According to ωB97M-V//ωB97X-D3(BJ), the gas-phase dissociation SiHMeCl2 → SiMeCl2 + H (remark: not checked against measurements) has a bond dissociation energy D_0 of 3.96 eV.
At the PBE0-D3(BJ)//ωB97X-D3(BJ) level, the splitting of a free SbOF2 molecule into neutral SbF2 and O fragments (remark: not checked against measurements) shows a bond dissociation energy D_0 of 3.14 eV.
At the B2GP-PLYP-D3(BJ)//ωB97X-D3(BJ) level, the gas-phase dissociation AcOMe → CH3CO + OCH3 (parent molecule: methyl acetate) (remark: not checked against measurements) shows a bond dissociation energy D_0 of 4.18 eV.
According to r²SCAN-D4//ωB97X-D3(BJ), the gas-phase dissociation 1,3-C4F6 → C2F3 + C2F3 (parent molecule: hexafluoro-1,3-butadiene) (remark: not checked against measurements) has a bond dissociation energy D_0 of 5.15 eV.